Simulation summary

1. HfZrO4 (space group Pc), Mg on Hf's site next to Ti on Hf's site, polar orthorhombic phase, Hf and Zr in alternate (001) planes, charge -1, spin 1/2, about C1 symmetry, nucleus: Mg with 6 O at 2.08 to 2.34 Å, part of the defect, 2.1 Å from the atom with the most spin: PBEsol on HSE06 geometries (remark: this charge is never the stable one; the isotropic part lacks core polarization) ²⁵Mg Fermi contact term a_iso 2.71 MHz, anisotropic ²⁵Mg hyperfine coupling constant b (A∥ = a + 2b) -0.18 MHz
2. SrZrO3 (perovskite, 8 f.u.) with Y-for-Zr substitution (×1) and interstitial H (×1), most favorable arrangement found, cell and ions relaxed, space group P1, referred to pseudo-cubic axes a ≤ b ≤ c: r²SCAN+rVV10 (remark: not checked against measurements; the cell is polar, so this may be a frozen ferroelectric's response; includes local shifts around the defects) formal-charge ionic polarization 1.9 μC/cm²
3. aqueous cleavage of the Si-C bond of SiF3-C≡CH (a cluster model of a low-k film, as made or after a plasma) by water, associative reaction in pure water with 3 more waters included explicitly: ωB97M-V/SMD//B3LYP-D4 (remark: this method missed its lab check) gas-phase electronic energy term in the Gibbs free energy barrier ΔG‡ at 25 °C 95.9 kJ mol⁻¹, continuum solvation correction ΔΔG_solv to the free-energy barrier at 25 °C 2.9 kJ mol⁻¹, zero-point energy contribution to the Gibbs free energy of activation at 25 °C -18.4 kJ mol⁻¹, ΔH‡_thermal (25 °C, excl. ZPE) 1.6 kJ mol⁻¹, entropic contribution (−TΔS‡) to the Gibbs free energy of activation at 25 °C -4.0 kJ mol⁻¹
4. wurtzite AlN (space group P63mc, hexagonal), (Zr_Al–S_N) defect complex, ground-state configuration in each charge state: DD-r²SCAN (remark: not checked against measurements) defect relaxation volume in charge state +1 at E_F = E_VBM 21.5 Å3, relaxation volume in charge state +1 with the Fermi level at the conduction band minimum 28.5 Å3, formation energy shift per percent of tensile biaxial (001) strain, q = +1, at E_F = E_V -425 meV/%, rate of change of the formation energy with uniaxial-stress tensile strain along [100], q = +1, Fermi energy at the valence band edge, lowest value over orientations -174 meV/%, strain coefficient of the formation energy (tension positive) for uniaxial loading along [100] with free lateral relaxation, most positive over orientations, charge +1, Fermi level at E_V -140 meV/%
5. bare β-Si3N4 (10-10) surface, surface Si atom (bonded to 3 N, and to N of the adsorbate; 0.4 Å above the adsorbate-free surface's top heavy atom; Si-N 1.69 to 1.82 Å, Si-adsorbate N 1.72 Å) beside reacted Hf(NMe2)4 (split into C6H17HfN3 (on N and Si), H (on N) and C2H6N (on Si)), areal coverage of 0.76 per square nanometer: r²SCAN on r²SCAN+rVV10 geometries (remark: other products may be lower) ground-state QTAIM charge of Si 3.08 e, atoms-in-molecules (AIM) charge on Si with the core vacancy present and its charge counted 3.02 e
6. the gas-phase protolysis Ir(EtCp)(CO)2 + HI → IrI(CO)2 + EtCpH, EtCpH: 1-ethylcyclopentadiene: ωB97M-V//ωB97X-D3(BJ) (remark: this method missed its lab check on transition metals' reaction enthalpies) ΔH of reaction at 298 K 87.8 kJ mol⁻¹, ΔG_rxn (100 °C, 1 bar) 69.7 kJ mol⁻¹, ΔG_rxn (200 °C, 1 bar) 64.8 kJ mol⁻¹, ΔG_rxn (300 °C, 1 bar) 60.2 kJ mol⁻¹, ΔG_rxn (400 °C, 1 bar) 55.6 kJ mol⁻¹
7. otherwise clean Si(001)-2×1, reaction Si2H5* → SiH(SiH3)* + H* (decomposition of an adsorbed fragment; the group's H moves to a surface Si atom that is two bonds from its site, and its Si atom bonds to a surface Si atom that is two bonds from its site) at the two atoms of one dimer (Si-Si2H5 and Si-H), 2.36 nm² cell: rev-vdW-DF2//r²SCAN+rVV10 (remark: not checked against measurements; a bare dimer is flat rather than buckled in some state; other bonds change too; the reference surface relaxed to a lower form) reaction energy, E(products) − E(reactants) -0.29 eV
8. hydroxylated monoclinic ZrO2(-111), with 4.5 bridging OH per nm², reaction O-Zr(OMe)3* + H2O → O-Zr(OH)(OMe)2* + MeOH (co-reactant's ligand exchange; following O-H* + Zr(OMe)4 → O-Zr(OMe)3* + MeOH; the grafted Zr is bonded to two O of the surface), 1.33 nm² surface cell: HSE06-D3(BJ)//r²SCAN+rVV10 (remark: not checked against measurements) binding energy of the reactant to the surface (negative if bound) -1.09 eV, reaction energy with reactants and products at infinite separation 0.16 eV, ΔE_rxn (separated reactants → separated products, best site found) 0.12 eV, energy of reaction with all products still adsorbed, relative to the isolated reactants -0.48 eV, energy of desorption of the volatile reaction product 0.64 eV
9. amorphous Ga-Zn oxide (Ga:Zn = 1:1), O atom (bonded to 1 Ga and 2 Zn at 1.79 to 2.06 Å), defect-free, quenched sample 5: HSE06 on r²SCAN geometries (remark: such values missed their lab check; a learned potential made the glass) C_Q (e²qQ/h) of ¹⁷O -4.87 MHz
10. bare NiO(100) surface, reaction NiCl2(TMEDA)* + 2 H* (on O) → Ni vacancy holding 2 H + NiCl2(TMEDA)(g) (TMEDA = tetramethylethylenediamine) at a top Ni atom (originally bonded to 5 O), surface unit cell of 1.38 nm²: r²SCAN+rVV10 (remark: not checked against measurements) energy to desorb the etch product 2.42 eV
11. m-HfO2, (N_O–Ca_Hf) defect complex, charge +3, at a 3-fold site of O, C1 symmetry, local vibrational mode: the 2nd highest of 2: r2SCAN (remark: the structure may be metastable in r2SCAN; may lie within the host's longitudinal optical band) fraction of the mode's kinetic energy localized on the defect's N atom 0.60, fraction of the mode's kinetic energy on one O atom 1.39 Å from the defect N atom 0.19, fraction of the mode's kinetic energy on one O atom 1.42 Å from the defect N atom 0.11, fraction of the mode's kinetic energy on one O atom 1.46 Å from the defect N atom 0.03
12. the gas-phase ion-pair formation e⁻ + YCl2(NHtBu) → YCl(NHtBu)⁺ (rearranged) + Cl⁻ + e⁻: CCSD(T)//ωB97X-D3(BJ) (remark: not checked against measurements) 0 K thermochemical limit for the reaction 7.43 eV
13. TaN (space group P-6m2, hexagonal), point defect Be_N: PBEsol on r²SCAN geometries (remark: not checked against measurements; may not be converged with the cell's size) solution energy of Be relative to bulk Be and N2 6.41 eV
14. a-InGaO (In:Ga = 1:2), Ga atom (bonded to 4 O; 3.50 Å from the defect) at interstitial H (charge -1; as H on metal; nearest metals Ga at 1.7 Å, In at 1.9 Å, Ga at 3.1 Å, Ga at 3.2 Å and In at 3.2 Å): r2SCAN (remark: not checked against measurements; a learned potential made the glass; usually not the lowest form at this charge; includes a lasting rearrangement of the glass; without the cell's charged background, about 0.2 eV higher per unit of positive charge; with the core hole its sign may differ) initial-state gallium 1s core-electron binding energy minus its mean value in the film without defects 0.13 eV, Ga 1s BE shift (initial state only, same atom, defective minus pristine) 0.03 eV
15. TaP (space group I41md, tetragonal), free-standing 0.57 nm thick (001) film, asymmetric slab of 4 atomic layers, ordered H adlayer (9 atoms/nm²) on the Ta-terminated top surface, 300 K, transport along the lower-conductivity in-plane <100> direction: PBEsol on rescaled r²SCAN geometries (remark: not checked against measurements; the relaxation wasn't fully converged; functionals differ widely on its moments) G_ball/W 3.23 G₀/nm, Sharvin conductance per unit cross section G_Sh/A 0.442 ×10¹⁵ S/m², ballistic conductance per unit area relative to bulk 8.68, bulk-normalized conductivity (CRTA, same τ as bulk) 4.04, ballistic conductance normalised by that of the bare film for the same transport direction 0.662
16. amorphous In-Ga-Zn oxide (In:Ga:Zn = 1:4:1), Ga atom (bonded to 5 O; to 6 O without the defect; 2.18 Å from the defect) at an O vacancy holding one H (charge -1; as H on metal; the missing O was bonded to 1 In, 1 Ga and 2 Zn; nearest metals Zn at 1.9 Å, Zn at 2.0 Å, Ga at 2.2 Å, In at 2.2 Å and Ga at 3.4 Å): HSE06 on r²SCAN geometries (remark: such values missed their lab check; a learned potential made the glass; metals trap two of the electrons, and in HSE06 such forms are almost never as stable as charge +1; includes a lasting rearrangement of the glass) ⁷¹Ga quadrupole coupling constant (C_Q) 19.2 MHz